DFT results

In experiments on In3La (Pm-3m), the formation enthalpy is -209 kJ/mol, or -0.542 eV/atom (AuCu3 type, 298 K, calorimetry). rVV10 predicts that In₃La in Pm3̄m has a formation energy of -0.47 eV/atom.
r2SCAN-L predicts that chalcopyrite silver aluminum selenide in I4̄2d has a formation energy of -0.70 eV/atom.
revPBE gives zircon-type yttrium orthovanadate a formation energy of -2.91 eV/atom.
BEEF-vdW, with its ensemble's spread predicts that L12 Mn3Ir in Pm-3m has a formation energy of -0.22 eV/atom.